- orthorhombic Zn$_5$Mn (No. 65): r2SCAN largest sphere-integrated spin magnetisation 3.57 Bohr magnetons
- hexagonal SnAuTb (No. 186): r2SCAN shear modulus μ 47.5 GPa, Young's modulus E 121 GPa, ν 0.27, mass per unit volume 11.1 g/cc, incompressibility K 84.7 GPa, elastic anisotropy index Aᵁ 0.24
- tetragonal AlZn$_4$La$_2$Ge$_3$ (No. 115): r2SCAN N(E$_F$) 0.25 per eV per atom
- Zr3PdAl3Ge2 (P-62m): r2SCAN interband ε$_2$ at 0.5 eV 56, interband ε$_2$ at 0.75 eV 37, interband ε$_2$ at 1 eV 28, interband ε$_2$ at 1.25 eV 29, interband ε$_2$ at 1.5 eV 22, interband ε$_2$ at 2 eV 25
- Mn2Se3 (R-3m): HSE06 computed energy band gap 0.0 eV
- rhombohedral RhCdBi$_2$O$_6$ (No. 146): r2SCAN ħω_p 0.72 eV, Fermi velocity v$_F$ (rms) 1.54 ×10⁵ m/s, resistivity–mean free path product (ρλ) 155 ×10⁻¹⁶ Ω m², minimum plasma frequency 0.50 eV, largest intraband plasma frequency 0.81 eV, ρ$_{0λ}$ along the best axis 127 ×10⁻¹⁶ Ω m²
- orthorhombic CuPd$_4$Sb (No. 65): r2SCAN interband ε$_2$ at 3 eV 8.5, interband ε$_2$ at 5 eV 5.9
- orthorhombic Fe$_2$Ca$_3$O$_7$ (No. 36): r2SCAN+U Fe magnetic moment 3.45 Bohr magnetons